Calculated properties

β-Si3N4(0001) with 6.0 NH2 and 6.0 NH per nm², band of the antisymmetric Si-N stretch of N bonded to Hf and two Si (one mode per cell) at the reacting site after the step N-H* + Hf(OMe)4 → N-Hf(OMe)3* + MeOH, 1.5 nm² cell by r2SCAN+rVV10 (remark: the product may have lower forms) -> mean length of the bonds involved in the stretch 1.686 Å, Cartesian force constant of the bonded pair projected onto the bond axis 21.7 eV/Å², relative contribution of the named vibration to the band 72 %
α-quartz SiO2(0001) with 9.7 geminal silanols per nm², band of the Si-O stretch of OH bonded to Si (the higher in wavenumber of 2 such; one mode per cell), 1.4 nm² cell by r2SCAN+rVV10 -> mean length of the bonds involved in the stretch 1.620 Å, Cartesian force constant of the bonded pair projected onto the bond axis 27.1 eV/Å², relative contribution of the named vibration to the band 77 %
2×1-reconstructed (100) face of silicon with one hydrogen atom chemisorbed on every dimer atom, band of the C-H stretch of CH bonded to two C and Ru (5 modes per cell) at the reacting site after the step Si-H* + RuCp2 → Si-Ru(C5H5)* + CpH, simulation cell of 1.2 nm² by DFT (PBEsol) (remark: the product may have lower forms) -> mean length of the bonds involved in the stretch 1.091 Å
hydroxylated (11̄02) surface of α-Al₂O₃ at OH coverages of 4.1 nm⁻² (terminal) and 4.1 nm⁻² (bridging), band of the O-H stretch of hydrogen-bonded OH bonded to three Al (5 modes per cell), simulation cell of 1.2 nm² by r2SCAN+rVV10 -> mean length of the bonds involved in the stretch 1.013 Å, Cartesian force constant of the bonded pair projected onto the bond axis 28.9 eV/Å², H···O hydrogen-bond length 1.65 Å